First-principles data

Formula & Symmetry & System & Functional & Remark & Defect–dislocation binding energy at midgap E_F, q = -1 at the core and q = +1 in the bulk, positive for attraction [eV] \\
\hline
CSi & P6_3mc & Li_i at a pure-edge threading dislocation with b = 1/3⟨11-20⟩, 4H stacking, [0001] line with b = 1/3⟨11-20⟩, glide on (1-100), lowest-energy reconstruction found for the core, single defect per 10.1 Å length of dislocation & dielectric-dependent r2SCAN hybrid on r2SCAN geometries & the same calculation in r2SCAN missed its lab check in Si; the clean core has a lower form, which was corrected for; may not be converged with the cell's size; a better reconstructed core would probably bind less & 2.92 \\